{"formula": "tetragonal WRuCu", "sg": "#107", "xc": "r2SCAN+rVV10", "density of states within about 0.2 eV of the Fermi level [states/eV per atom]": 0.867, "mean Fermi velocity [10⁵ m/s]": 2.281}
{"formula": "Fe6SnGe", "sg": "P4/mmm", "case": "on the lattice of Fe6GaGe", "xc": "r2SCAN meta-GGA", "density of states within about 0.2 eV of the Fermi level [states/eV per atom]": 0.461, "spin polarisation near the Fermi level [%]": -4.83, "largest spin moment on one atom [μB]": 2.606}
{"formula": "monoclinic ordered PbSi₀.₆Ge₀.₄", "sg": "#8", "xc": "r2SCAN meta-GGA", "density of states within about 0.2 eV of the Fermi level [states/eV per atom]": 0.259}
{"formula": "cubic NiIr₃Ga₄", "sg": "#229", "xc": "BEEF-vdW", "density of states within about 0.2 eV of the Fermi level [states/eV per atom]": 0.611}